With PBE, we obtain for a neutral zinc-site vacancy in ordered Mg0.5Zn0.5O in R-3m, rhombohedral (28-atom cell, from the pure elements) a formation energy of 4.65 eV.
With SevenNet-0 (machine-learned potential), we obtain for a neutral silicon-site vacancy (next to 3 Ge and 1 Si) in ordered Ge0.25Si0.75 in R3m, rhombohedral (28-atom cell, Ge-rich) a formation energy of 1.49 eV.
Calculations on a neutral Cl interstitial in Rb2SnBr3Cl3 in Fmm2 (36-atom cell, from the pure elements) with PBE yield a formation energy of 1.50 eV.
With SevenNet-l3i5 (machine-learned potential), we obtain for neutral copper in an interstitial position in ordered Tl2Ge0.5Sn0.5F6 in P-3m1, trigonal (36-atom cell, from the pure elements) a formation energy of 1.80 eV.
With revPBE, we obtain for a neutral phosphorus-on-arsenic antisite in ordered GaP0.5As0.5 in P-4m2, tetragonal (32-atom cell, from the pure elements) (remark: doubtful: it includes the strain energy of another functional's geometry) a formation energy of -0.22 eV.
Calculations on a neutral sulfur-on-gallium antisite in a sheet of GaS (36-atom cell, S-rich) with SevenNet-l3i5 (machine-learned potential) yield a formation energy of 1.36 eV.
With PBE+D3, we obtain for a neutral sodium-site vacancy in NaH in I4/mmm, tetragonal (under +0.5% of biaxial strain in the (001) plane, 32-atom cell, H-rich) (remark: doubtful: it includes the strain energy of another functional's geometry) a formation energy of 2.77 eV.
With SevenNet-0 (machine-learned potential), we obtain for neutral hydrogen in an interstitial position in B20 CrSi (32-atom cell, Cr-rich) a formation energy of 0.09 eV.
With MACE-MPA-0 (machine-learned potential), we obtain for the neutral sulfur self-interstitial in CdS in I-4m2, tetragonal (under +2% of biaxial strain in the (001) plane, 32-atom cell, Cd-rich) a formation energy of 2.67 eV.
Calculations on a neutral phosphorus-on-manganese antisite in NiMnP in P-62m, hexagonal (27-atom cell, from the pure elements) with r2SCAN (remark: doubtful: it includes the strain energy of another functional's geometry) yield a formation energy of 2.88 eV.
With PET-OMAD-S (machine-learned potential), we obtain for a neutral sulfur-on-selenium antisite in ordered CdS0.75Se0.25 in P-43m, cubic (32-atom cell, from the pure elements) a formation energy of -0.16 eV.
Calculations on a neutral oxygen-site vacancy (next to 1 Ge) in ordered ZrGe0.5Si0.5O4 in I-4, tetragonal (24-atom cell, from the pure elements) with PBE yield a formation energy of 3.56 eV.